Computed values

r2SCAN+rVV10 predicts that the (010) surface of non-polar orthorhombic (Pbcn) Hf0.5Zr0.5O2 (bare, lowest termination found) (remark: not checked against measurements) has a surface energy of 1.63 J/m².

r2SCAN+rVV10 gives the (001) surface of antipolar orthorhombic (Pbca) ZrO2 (long axis a, bare, lowest termination found) (remark: not checked against measurements) a surface energy of 2.02 J/m².

r2SCAN+rVV10 gives the (110) surface of polar orthorhombic (Pmn21) HfO2 (bare, lowest termination found) (remark: not checked against measurements) a surface energy of 1.66 J/m².

r2SCAN+rVV10 gives the (001) surface of rutile (P42/mnm) TiO2 (bare, lowest termination found) (remark: not checked against measurements) a surface energy of 1.71 J/m².